Calculated properties

1. wurtzite AlN with Zn on 6.25% of the cation sites and Mo on 2.08% of the cation sites, stress-free, one quasi-random Al44Zn3MoN48 cell, single domain: HSE06 (remark: not checked against measurements) piezoelectric tensor element e33 1.51 C/m2, piezoelectric tensor element e31 -0.60 C/m2, piezoelectric tensor element e15 -0.30 C/m2, effective e31 of a clamped film -1.07 C/m2
2. wurtzite GaN with La on 8.33% of the cation sites, (0001) film at 0% biaxial strain, one quasi-random Ga44La4N48 cell, single domain: PBEsol (remark: not checked against measurements) piezoelectric tensor element e33 0.93 C/m2, piezoelectric tensor element e31 -0.49 C/m2, piezoelectric tensor element e15 -0.36 C/m2, effective e31 of a clamped film -0.78 C/m2
3. HfO₂ (polar orthorhombic Pca2₁) doped with Y on 12.5% of the cation sublattice and charge-balanced by vacancies on 3.12% of O sites, (001) film, 0% biaxial strain, Hf₂₈Y₄O₆₂ SQS cell, single domain, axis 1 = long axis, axis 3 ∥ P (fluorite reference): r2SCAN+rVV10 (remark: not checked against measurements) piezoelectric tensor element e33 -0.79 C/m2, piezoelectric tensor element e31 -0.26 C/m2, piezoelectric tensor element e32 -1.06 C/m2, piezoelectric tensor element e15 0.18 C/m2, piezoelectric tensor element e24 0.63 C/m2
4. polar orthorhombic (Pca21) HfO2 with Y on 6.25% of the cation sites, Si on 3.12% of the cation sites and compensating vacancies on 1.56% of the O sites, stress-free, one quasi-random Hf29Y2SiO63 cell, single domain, axis 1 the long one and 3 along the polarization as counted from fluorite: r2SCAN+rVV10 (remark: not checked against measurements) piezoelectric tensor element e33 -0.85 C/m2, piezoelectric tensor element e31 -0.89 C/m2, piezoelectric tensor element e32 -0.98 C/m2, piezoelectric tensor element e15 0.01 C/m2, piezoelectric tensor element e24 0.68 C/m2
5. Gd-doped wurtzite GaN with Gd on 33.3% of cation sites, (0001) layer biaxially strained by +3%, one quasi-random Ga₃₂Gd₁₆N₄₈ structure, one polar domain: r2SCAN+rVV10 (remark: not checked against measurements) piezoelectric tensor element e33 2.01 C/m2, piezoelectric tensor element e31 -0.46 C/m2, piezoelectric tensor element e15 -0.18 C/m2, effective e31 of a clamped film -1.44 C/m2
6. Al–Ga co-doped polar o-phase ZrO₂ (Pca2_1) with Al on 3.12% and Ga on 3.12% of cation sites, compensated by vacancies on 1.56% of O sites, mechanically free, single Zr₃₀AlGaO₆₃ SQS, monodomain, long axis as 1, polarization as 3, sign of P taken from the fluorite reference: LDA (remark: not checked against measurements; functionals disagree widely) piezoelectric tensor element e33 -1.79 C/m2
7. ZrO₂ in the polar orthorhombic Pca2_1 structure with Mo replacing 12.5% of the cations and 6.25% of the cation sites left empty for charge compensation, mechanically free, single Zr₂₆Mo₄O₆₄ SQS, monodomain, long axis as 1, polarization as 3, sign of P taken from the fluorite reference: HSE06 (remark: not checked against measurements; the polar phase is strongly distorted; functionals disagree widely) piezoelectric tensor element e33 -0.39 C/m2
8. wurtzite Ga0.75Sc0.25N with Y on 4.17% of the cation sites, stress-free, one quasi-random Ga34Sc12Y2N48 cell, single domain: r2SCAN (remark: not checked against measurements) piezoelectric tensor element e33 1.62 C/m2, piezoelectric tensor element e31 -0.51 C/m2, piezoelectric tensor element e15 -0.27 C/m2, effective e31 of a clamped film -1.28 C/m2